Computed values

Compound  Symmetry  Theory  Remark  Bulk/shear modulus ratio  Speed of longitudinal sound waves [km/s]  Transverse sound velocity [km/s]  Average speed of sound [km/s]  Debye characteristic temperature [K]  Amorphous limit of the lattice thermal conductivity [W/mK]
BaMg2As2  I4/mmm  r2SCAN+rVV10  -  1.86  4.26  2.38  2.65  268  0.58
Ga4Rh4Ba3  I-43m  r²SCAN  metallic, and in good metals electrons carry most of the heat  2.86  3.99  1.95  2.19  231  0.55